Simulation summary

initially bare β-Si3N4(10-10) surface after substitution of 3 F for each of 3.0 N atoms per nm², reaction N(surface) + 3 HF(g) → 3 F(surface) + NH3(g), periodic surface cell, 1.32 nm² in area by r2SCAN+rVV10 (remark: not checked against measurements; a rebuilt layer, which a real surface needn't reach) => average reaction energy from zero to this coverage -6.60 eV, average reaction energy from 2.3 per nm² to this coverage -3.56 eV
ordered Ga0.125Al0.875N (Cm), Ta_Al center, ordered alloy, 4b site with 4 N nearest neighbors at an average distance of 1.89 Å, chemical potentials set to those of the pure elements by rev-vdW-DF2 with HSE06 band edges (remark: not checked against measurements) => formation energy with the Fermi level at midgap 2.65 eV, defect charge state q (EF at midgap) 2 e
rearranged form of amorphous InGaZnO4 with OH, after replacing 5.2 OH per nm² by F, reaction OH(surface) + 1/2 F2(g) → F(surface) + 1/2 O2(g) + 1/2 H2(g), 1.16 nm² cell by HSE06//r2SCAN+rVV10 (remark: not checked against measurements; one patch of a glass that a learned potential made) => average reaction energy from zero to this coverage -0.51 eV
reaction 3 Ni(iPr-dad)2(g) + 1/2 [AlCl3]2(g) → Ni3Al(s) + 6 CH3CCH(g) + 9 C2H2(g) + 12 HCN(g) + 39/2 H2(g) + 3 HCl(g), iPr-dad: 1,4-diisopropyl-1,4-diazabutadiene by optB88-vdW//rev-vdW-DF2 (remark: this method missed its lab check, putting depositions too far uphill) => E_elec(products) − E_elec(reactants) 61.60 eV, Gibbs reaction energy at 200 °C, all gases at 1 bar each 21.18 eV, Gibbs reaction energy at 300 °C, all gases at 1 bar each 14.20 eV, Gibbs reaction energy at 400 °C, all gases at 1 bar each 7.18 eV
amorphous Al2O3 surface with an OH density of 7.2 nm⁻², reaction Mo(MeCp)(CO)2(NO) → Mo(MeCp)(CO)(NO)* + CO (Mo(MeCp)(CO)2(NO) = dicarbonyl(methylcyclopentadienyl)(nitrosyl)molybdenum), 1.11 nm² supercell, gas pressure 10 Pa by transition-state theory on rev-vdW-DF2//r2SCAN+rVV10 (remark: not checked against measurements; one patch of a glass that a learned potential made; the slab has a lower form) => Arrhenius activation energy of the gaseous product's desorption step, 250 °C 0.10 eV, log10 of the rate coefficient for desorption of the gaseous product in s⁻¹ at 250 °C 12.9
amorphous HfO2 sandwiched between TiN(001) electrodes, Ti atom (bonded to 6 N at 2.09 to 2.13 Å; 4.2 Å into the electrode from the electrode's outer plane) in a stack by r2SCAN (remark: one small model of the interface; the stack has a lower, rebuilt form) => Bader charge on Ti in the ground state 1.85 e
aluminum antimonide (F-43m), O_i center, charge state -2, free-carrier scattering neglected by PBEsol (partly with r2SCAN force constants) + T-matrix and Boltzmann transport (remark: the same calculation in r2SCAN missed its lab check on dopants that give free carriers; the defect's scattering is probably a little low) => number density of defects degrading the 300 K lattice thermal conductivity by 10% 4.1e+18 cm^-3, number density of defects degrading the 300 K lattice thermal conductivity by 50% 5.8e+19 cm^-3
amorphous In-Ga-Zn-O (In:Ga:Zn = 2:1:2), O atom (bonded to 2 In and 2 Zn; 3.56 Å from the defect) at interstitial H (charge -1; as a hydroxyl; nearest metals In at 2.6 Å, In at 2.6 Å, Zn at 2.7 Å, Zn at 2.8 Å and Zn at 3.0 Å) by r2SCAN (remark: not checked against measurements; a learned potential made the glass; it may ionize in a larger cell; metals trap two of the electrons, and in HSE06 such forms are almost never as stable as charge +1; includes a lasting rearrangement of the glass; without the cell's charged background, about 0.2 eV higher per unit of positive charge; with the core hole its sign may differ) => initial-state oxygen 1s core-electron binding energy minus its mean value in the film without defects 0.14 eV, initial-state ΔBE(O 1s) vs. the same atom without the defect 0.34 eV